{"compound": "NiIr₂", "space_group": "Immm, orthorhombic", "system": "(101) slab", "method": "the study of adsorption in HSE06 (starting from r²SCAN's structures)", "adsorption energy of N by HSE06 [eV]": -0.27, "adsorption energy of O by HSE06 [eV]": 0.77, "adsorption energy of N less that of O by HSE06 [eV]": -1.04}
{"compound": "MgMo₉Zn₇Al₁₈Ge", "space_group": "P1, triclinic", "system": "(100) slab", "method": "the study of adsorption in HSE06 (starting from r²SCAN's structures)", "adsorption energy of N by HSE06 [eV]": -1.22}
{"compound": "Ni12Zn3GaN3", "space_group": "R-3m", "system": "(02-21) surface", "method": "the study of adsorption in HSE06 (starting from r²SCAN's structures)", "adsorption energy of N by HSE06 [eV]": -1.36, "adsorption energy of O by HSE06 [eV]": -0.45, "adsorption energy of N less that of O by HSE06 [eV]": -0.91}